- Heusler Ni₂SnU: HSE06 DOS near EF (about ±0.2 eV) 0.314 states/eV per atom, mean Fermi velocity ⟨vF⟩ 2.796 10⁵ m/s, Voigt–Reuss–Hill shear modulus 50.71 GPa, aggregate Young's modulus Y (VRH) 134.8 GPa, c11 212.1 GPa, c12 91.09 GPa
- Fe3Co3Pd2 (space group P4mm): MACE-MPA-0 (machine-learned potential) Voigt–Reuss–Hill shear modulus 66.77 GPa, aggregate Young's modulus Y (VRH) 176.8 GPa, c11 236.5 GPa, c12 113.1 GPa, c13 151.9 GPa, c33 200.3 GPa